Tl(IO3)(SeO4) (P-1) was studied in the RPA on formation and cohesion (on r2SCAN's orbitals), where its cohesive energy by the RPA equals 2.85 eV per atom.

N₂Ti₃ (Immm, No. 71) was studied in the RPA on formation and cohesion (on r2SCAN's orbitals), where its cohesive energy by the RPA equals 6.18 eV per atom.